Computed values

1. amorphous In-Ga oxide (In:Ga = 1:5), Ga atom (bonded to 4 O; 3.96 Å from the defect) at an O vacancy holding two H (charge 0; as two H on metals; the missing O was bonded to 3 Ga; nearest metals Ga at 2.0 Å, Ga at 2.1 Å, Ga at 2.5 Å, Ga at 3.4 Å and In at 3.5 Å): LAK on r2SCAN geometries (remark: such values missed their lab check; a learned potential made the glass) ⁷¹Ga quadrupolar coupling constant C_Q -13.9 MHz
2. Mo dissolved interstitially in a-SiCN:H with 21% H, charge q = 0, average of all cells: DD-PBE0 on r2SCAN geometries (remark: not checked against measurements; the glass is a bond-switching model; the guest binds to a flaw of the glass in some cells; a lower path may be missing; the glass settles at the lowest site, which raises the barrier) activation barrier for moving 10 Å from the ground-state site 5.68 eV
3. low-density amorphous InGaZnO4 (4.75 g/cm³), O atom (neighbours In at 2.00 Å (which has 4 O), In at 2.02 Å (4 O); 1.95 Å from the defect) with the most spin in its sphere at an O vacancy holding one H (charge 0; as H on metal; the missing O was bonded to 3 In; nearest metals In at 2.2 Å, In at 2.3 Å, In at 2.4 Å, Zn at 3.2 Å and In at 3.7 Å): HSE06 on r2SCAN geometries (remark: not checked against measurements; a learned potential made the glass; it may ionize in a larger cell; this form is never the stable one in HSE06) oxygen-17 isotropic hyperfine coupling (HFC) -35.0 MHz, smallest-magnitude principal value of the ¹⁷O hyperfine tensor 1.0 MHz, ¹⁷O hyperfine principal value (intermediate in magnitude) 2.0 MHz, largest-magnitude principal value of the ¹⁷O hyperfine tensor -107 MHz
4. vacancy-compensated Lu-doped Hf0.5Zr0.5O2 in the antipolar Pbca structure, 6.25% Lu on cation sites, 1.56% V_O on O sites, in-plane lattice fixed to the polar phase's (111) plane at 0% biaxial strain, most stable orientation of this phase, one Hf15Zr15Lu2O63 special quasirandom structure: HSE06 on r2SCAN+rVV10 geometries (remark: not checked against measurements) energy relative to the polar orthorhombic Pca2_1 film -7.5 meV per formula unit